Computed values

crystal	space group	functional	C11 [GPa]	C12 [GPa]	C13 [GPa]	C33 [GPa]	C44 [GPa]	C14 [GPa]
Y2GeBr2	R-3m, rhombohedral	r2SCAN+rVV10	85.8	21.2	11.9	33.6	10.1	-3.8